Computed values

r2SCAN meta-GGA run on lead technetium oxide (PbTcO4) (P2_1/c) finished: ⟨V_Bader⟩(Pb) = 20.9 Å^3, ⟨V_Bader⟩(Tc) = 11.2 Å^3, ⟨V_Bader⟩(O) = 14.7 Å^3
r2SCAN meta-GGA run on nickel palladium sulfide (NiPdS2) (P-4m2) finished: ⟨V_Bader⟩(Ni) = 13.2 Å^3, ⟨V_Bader⟩(Pd) = 17.9 Å^3, ⟨V_Bader⟩(S) = 18.7 Å^3
r2SCAN+rVV10 run on TaI5Cl6 (P-1) finished: ⟨V_Bader⟩(Ta) = 10.8 Å^3, ⟨V_Bader⟩(I) = 41.5 Å^3, ⟨V_Bader⟩(Cl) = 30.3 Å^3
r2SCAN meta-GGA run on Hf-Pd-Ag compound Hf4PdAg (P4/mmm) finished: ⟨V_Bader⟩(Hf) = 17.9 Å^3, ⟨V_Bader⟩(Pd) = 22.2 Å^3, ⟨V_Bader⟩(Ag) = 23.1 Å^3